* NdOsSi3 (I4mm): r²SCAN rms displacement at 298 K (Nd, c) 0.074 Å, rms displacement at 298 K (Nd, perpendicular to c) 0.073 Å, rms displacement at 298 K (Os, c) 0.058 Å, rms displacement at 298 K (Os, perpendicular to c) 0.059 Å, rms displacement at 298 K (Si, c) 0.074 Å, rms displacement at 298 K (Si, perpendicular to c) 0.095 Å
* Dy2W3O12 (C2/c): r²SCAN rms displacement at 298 K (O, a) 0.098 Å, rms displacement at 298 K (O, b) 0.097 Å, rms displacement at 298 K (O, c) 0.098 Å
* orthorhombic CsEr2Ag3Te5 (Cmcm, orthorhombic): r²SCAN+rVV10 rms displacement at 298 K (Cs, a) 0.144 Å, rms displacement at 298 K (Cs, b) 0.138 Å, rms displacement at 298 K (Cs, c) 0.139 Å, rms displacement at 298 K (Ag, a) 0.149 Å, rms displacement at 298 K (Ag, b) 0.144 Å, rms displacement at 298 K (Ag, c) 0.161 Å
* monoclinic Ba3Sn2MoO9 (C2/m, monoclinic): r²SCAN+U rms displacement at 298 K (Mo, a) 0.050 Å, rms displacement at 298 K (Mo, b) 0.051 Å, rms displacement at 298 K (Mo, c) 0.051 Å, rms displacement at 298 K (O, a) 0.089 Å, rms displacement at 298 K (O, b) 0.088 Å, rms displacement at 298 K (O, c) 0.088 Å
* monoclinic Rb6AlSb3 (P21/m, monoclinic): r²SCAN+rVV10 rms displacement at 298 K (Sb, a) 0.148 Å, rms displacement at 298 K (Sb, b) 0.166 Å, rms displacement at 298 K (Sb, c) 0.140 Å
* tetragonal AgMg2GaSe4 (I-42m, tetragonal): r²SCAN+rVV10 rms displacement at 298 K (Se, c) 0.122 Å, rms displacement at 298 K (Se, perpendicular to c) 0.117 Å
* orthorhombic Sc3Co2Si3 (Cmcm, orthorhombic): r²SCAN rms displacement at 298 K (Si, a) 0.065 Å, rms displacement at 298 K (Si, b) 0.075 Å, rms displacement at 298 K (Si, c) 0.070 Å
* rhombohedral SrHf(BO3)2 (R-3, rhombohedral): r²SCAN rms displacement at 298 K (O, c) 0.109 Å, rms displacement at 298 K (O, perpendicular to c) 0.088 Å
* monoclinic NiHf2S4 (Cm, monoclinic): r²SCAN rms displacement at 298 K (S, a) 0.076 Å, rms displacement at 298 K (S, b) 0.077 Å, rms displacement at 298 K (S, c) 0.077 Å
* monoclinic Cu2SiTe3 (Cc, monoclinic): r²SCAN+rVV10 rms displacement at 298 K (Te, a) 0.100 Å, rms displacement at 298 K (Te, b) 0.099 Å, rms displacement at 298 K (Te, c) 0.104 Å
* monoclinic Na2Tm2B2TeO10 (P21/c, monoclinic): r²SCAN rms displacement at 298 K (B, a) 0.068 Å, rms displacement at 298 K (B, b) 0.078 Å, rms displacement at 298 K (B, c) 0.078 Å, rms displacement at 298 K (Te, a) 0.065 Å, rms displacement at 298 K (Te, b) 0.056 Å, rms displacement at 298 K (Te, c) 0.055 Å
* LiGaCl3 (Pnma): r²SCAN rms displacement at 298 K (Cl, a) 0.161 Å, rms displacement at 298 K (Cl, b) 0.154 Å, rms displacement at 298 K (Cl, c) 0.148 Å